Calculated properties

Within r²SCAN, a Ti₄MoBi(100) slab (space group No. 12) (film 14.3 angstroms in thickness) is found to have a density of states within about 0.2 eV of the Fermi level of 0.976 states/eV per atom.